KBH4 [R3m] was studied in DFT-r2SCAN, where its formation energy from the elements equals -0.44 eV/atom. Experimentally, KBH4 (Fm-3m) has a formation enthalpy of -54.2 kcal/mol (298 K). Within PET-MAD, anharmonic (SCPH), on a structure that the potential relaxed and DFT didn't, the cesium tin antimonide Cs2SnSb2 [Ibam] (temperature: 600) is found to have a MLIP-based SCPH lowest static phonon frequency of the superlattice at 600 K of 5 cm⁻¹, a SCPH static frequency of the lowest cell-doubling phonon at 600 K with an MLIP of 8 cm⁻¹, a static frequency of the lowest Γ-point optical phonon at 600 K from SCPH with a machine-learned potential of 34 cm⁻¹, a SCPH anharmonicity score at 600 K computed with a machine-learned interatomic potential of 0.35, a SCPH atomic volume at 600 K using a machine learning interatomic potential of 49.97 Å³ per atom and a F_vib(600 K, SCPH, MLIP) of -285.9 meV/atom. Within HSE06, on the structure from r²SCAN, of the electrons alone, at long wavelengths, silver thiocyanate (AgSCN) [R3m] is found to have a HSE06 birefringence of 0.256 and a refractive index n (HSE06) of 1.778. the Ba-Pt-Bi compound BaPt2Bi2 [P4/nmm] was studied in r²SCAN+rVV10, where its maximum directional plasma frequency ω_p,max equals 4.63 eV and its plasma frequency anisotropy ω_p,mid/ω_p,min equals 2.3.